Q: What does HSE06+D3(BJ) give for a neutral selenium interstitial (Seᵢ) in Hf₅S₃Se₅Te₂ [P3m1] (45-atom cell, from the pure elements) (remark: doubtful: it includes the strain energy of another functional's geometry)?
A: The formation enthalpy is 1.43 eV.

Q: What does DFT-PBEsol give for ordered CaMg₀.₂₅Zn₀.₇₅ [I4/mmm]?
A: The enthalpy of formation is -0.16 eV atom⁻¹.

Q: What does DFT-PBEsol give for an iron dopant on a copper site (Fe_Cu) in stannite Cu₂ZnGeS₄ [I4̄2m] (1 in 10)?
A: The substitution energy is 0.77 eV.

Q: What does DD-RSH-CAM give for a neutral yttrium antisite on the lutetium site (Y_Lu) in La₂YLuO₆ [P2₁/c] (40-atom cell)?
A: The theoretical largest gap near E_F is 7.752 eV and the theoretical energy of the lowest unoccupied state relative to the highest occupied state is 7.752 eV.

Q: What does DFT (LDA) give for the (001) surface of CaTl2Br4 [C2/m] (15.8 Å film)?
A: The theoretical E_g is 3.31 eV.

Task: estimate the HSE06+D3 result for a 2D form of 12H-CdI₂ [P3̄m1] (3 layers).
Answer: cleavage energy 0.14 J m-2

Task: estimate the MS-B86bl result for a neutral Na-on-Cd antisite in Na6CdGe2 [C2/m] (36-atom cell) (remark: doubtful).
Answer: density of states N(E) averaged over approximately E_F ± 0.4 eV 0.276 states/eV per atom

Q: What does DFT-PBEsol give for the (100) surface plane of AgInGeO₄ [I4̄] (13.5 Å film)?
A: The surface energy σ is 0.72 J m-2.